With HSE06 on r²SCAN geometries, we obtain for an O atom (bonded to 2 In and 1 Ga; 2.79 Å from the defect) at interstitial H (charge -1; as H on metal; nearest metals In at 1.7 Å, Ga at 1.9 Å, Ga at 2.9 Å, In at 3.4 Å and In at 3.5 Å) in amorphous form of InGaZnO4 (remark: such values missed their lab check; a learned potential made the glass; usually not the lowest form at this charge) a quadrupole coupling C_Q of ¹⁷O of 5.54 MHz.